{"compound": "In₂CuPSe₂", "space_group": "I4̄m2, #119", "system": "(100) facet, 6.2 Å film", "method": "HSE12", "ionization energy [eV]": 4.80}
{"compound": "AlGa₃Sc₂N₆", "space_group": "C2/m, #12", "system": "P incorporated on the N sublattice (P_N) (next to 2 Al, 1 Ga and 3 Sc), 1 in 18", "method": "DD-r2SCANH", "calculated widest gap near the Fermi level [eV]": 2.647, "calculated gap between filled and empty levels [eV]": 2.647}
{"compound": "Ga3AlP2As2", "space_group": "Fmm2", "system": "neutral Ga vacancy (site 1 of 2), 32-atom cell, from the pure elements", "method": "rMS-RPBEl", "remark": "doubtful: it includes the strain energy of another functional's geometry", "formation energy [eV]": 3.89}
{"compound": "AgFeI4", "space_group": "I-4", "method": "mBEEF", "remark": "not the ground state", "calculated widest gap near the Fermi level [eV]": 0.796, "calculated gap between filled and empty levels [eV]": 0.796}
{"compound": "Ca2Pd4Ge3Si", "space_group": "C222", "method": "DFT (r2SCAN)", "lattice constant a [Å]": 5.942, "lattice constant b [Å]": 6.005, "lattice constant c [Å]": 10.31}
{"compound": "Ba2CaMoO6", "space_group": "C2/m", "system": "(010) surface, 8.8 Å film", "method": "HSE12s+SOC", "electron affinity [eV]": 2.97}
{"compound": "Ti₃HfCN₂", "space_group": "P1, #1", "method": "PET-OMAD-S (machine-learned potential)", "shear modulus (Hill average) [GPa]": 125.4, "Young's modulus (Hill average) [GPa]": 310.7, "highest zone-centre vibration of the computed cell [cm⁻¹]": 712.8, "energy of mixing from Hf4CN2 and Ti4CN2 in the P1 structure [meV/atom]": 21.46, "Poisson's ratio (Hill average)": 0.239, "longitudinal speed of sound in a polycrystal [km/s]": 6.964}
{"compound": "Ga₂Ag₃Sc₂", "space_group": "Cmmm, #65", "method": "DFT (PBEsol)", "formation energy [eV per atom]": -0.37}